| Compound | System | Functional | Remark | Result |
|---|---|---|---|---|
| amorphous ternary oxide containing indium and zinc in a mole ratio of 5 to 1 | In atom (bonded to 7 O; 3.78 Å from the defect) at an O vacancy (charge 0; the missing O was bonded to 3 In and 1 Zn; nearest metals In at 2.1 Å, Zn at 2.1 Å, In at 2.1 Å, In at 2.4 Å and In at 3.8 Å) | r²SCAN | such values missed their lab check, which had only other elements; a learned potential made the glass; it may ionize in a larger cell | quadrupole coupling C_Q of ¹¹⁵In -255 MHz; field-gradient asymmetry η 0.35 |
| reduced-density amorphous InGaZnO<sub>4</sub> (ρ = 5.53 g cm⁻³) | O atom (neighbours Zn at 1.91 Å (which has 5 O), Zn at 1.95 Å (5 O), In at 2.19 Å (6 O), In at 2.49 Å (5 O)), undefected host, quenched structure no. 7, broadening width 1 eV, energies corrected to reproduce the experimental peak in ZnO | LAK with a full core hole on r2SCAN geometries | such values missed their lab check; a learned potential made the glass | onset of the O K-edge absorption (where the cross-section reaches 0.25 Mb) 531.48 eV; centroid of the O K-edge absorption (over 528 to 548 eV) 538.41 eV; peak energy of the O K-edge absorption (1st of 5 peaks) 532.8 eV; peak energy of the O K-edge absorption (2nd of 5 peaks) 534.5 eV; peak energy of the O K-edge absorption (3rd of 5 peaks) 537.3 eV; peak energy of the O K-edge absorption (4th of 5 peaks) 541.5 eV |
| O vacancy with added H near the interface of SiO<sub>2</sub> on Si<sub>0.75</sub>Ge<sub>0.25</sub>(001) strained to Si | at a depth of 5.6 Å in amorphous SiO<sub>2</sub> from interface 1 | HSE06 | one site in one model; not checked against measurements | passivation reaction energy (negative if exothermic) exchanging atoms with H2 molecules (Fermi level at mid-gap of Si0.75Ge0.25) 0.53 eV |
| amorphous Ga-Zn oxide (Ga:Zn = 1:5) | O atom (neighbours Ga at 1.83 Å (which has 4 O), Zn at 1.99 Å (4 O), Zn at 2.02 Å (4 O), Zn at 2.27 Å (5 O)), defect-free, quenched sample 6, 1 eV broadening, energy scale calibrated to ZnO's measured peak | LAK with a full core hole on r2SCAN geometries | not checked against measurements; a learned potential made the glass | peak cross-section of the O K-edge absorption (the only peak) 0.94 Mb |
| O-deficient site (V_O) with added S close to the a-HfO<sub>2</sub>/a-InGaZnO<sub>4</sub> interface | at a depth of 0.8 Å in amorphous InGaZnO<sub>4</sub> from interface 1 | HSE06 | one site in one model; a metastable level; the glass itself may hold the carrier; the passivant doesn't stay bonded at the defect; includes a wider rearrangement of the stack; an unsure charge correction; this method missed its lab check | transition level above valence band of amorphous InGaZnO4 (+6/+5) 2.20 eV |
| SiH<sub>3</sub>Cl adsorbed on the Co/Si-terminated (100) surface of CoSi precovered with 3.2 Me-amd per nm² | 1.56 nm² cell, Me-amd: N,N'-dimethylacetamidinate | rev-vdW-DF2 | this method missed its lab check on clean surfaces; the surface itself rearranges; the layer rearranges into a higher form than its reference, and a lower one may exist; it may split as it lands; the layer has a lower arrangement that the search missed; the clean surface's cell may differ in width | change in adsorption energy from the clean surface (positive if weaker) 1.04 eV |
| reaction MoCp2Cl2* → Mo(cyclo[CCHCHCHCH])CpCl2* + H* on Mo(110) precovered with 9.1 CO per nm² | simulation cell of 1.75 nm² in the surface plane | harmonic transition-state theory on optB88-vdW//rev-vdW-DF2 | the same calculation in rev-vdW-DF2 missed its lab check on clean surfaces' barriers; any barrier to entering the layer is left out; may be too fast, as any rise to the separated fragments isn't counted | log10 of the reaction probability per collision from the gas (300 °C, if the layer doesn't block it) 0.0 |
| Sn-doped Σ5 (310)[001] symmetric tilt grain boundary in fcc Ir | substitutional at Ir site, 4.28 solute atoms/nm² | PBEsol + Landauer transport | the same calculation in r2SCAN missed its lab check on pure metals' clean boundaries; the solute changed the boundary's structure; may not be converged | specific resistance added to the clean boundary's 0.032 fΩ m²; specific resistance 0.816 fΩ m²; mean electron reflection probability 62.6 %; Landauer conductance per area 0.7681 ×10¹⁵ S/m² |